At the a mean-field microkinetic model on optB88-vdW//rev-vdW-DF2 (worse than guessing on published processes) level, thermal Ir ALD on Ir(211) using CpIr(CO)2 followed by O3 (doses: 10 Pa for 2 s then 100 Pa for 10 s, with 5 s purges) (remark: this model missed its lab check; every site acts as a step edge in the model; the precursor already loosens a ligand as it lands; the model has no sink for the precursor's carbon, so any that stays limits growth; saturation is unsure, as dense layers rebuild the surface; no growth of Ir, with solid IrO2 favoured; that may be false, as this functional puts deposition too far uphill) shows a net Ir deposition per ALD cycle at 100 °C of 0.00 atoms/nm² and a net Ir deposition per ALD cycle at 200 °C of 0.00 atoms/nm². At the a mean-field microkinetic model on optB88-vdW//rev-vdW-DF2 (worse than guessing on published processes) level, thermal ALD of IrSi on Si-terminated IrSi(011) (axes b < a < c) from IrCl(CO)3, then Si3H8 (doses: 10 Pa for 2 s then 100 Pa for 10 s, with 5 s purges) (remark: this model missed its lab check; growth from the precursor alone may be false; the model has no sink for the precursor's carbon, so any that stays limits growth; some by-products' volatility is assumed; self-limited growth, off the film's composition) shows a net Ir deposition per ALD cycle at 300 °C of 8.3 atoms/nm² and a net Si deposition per ALD cycle at 300 °C of 14 atoms/nm².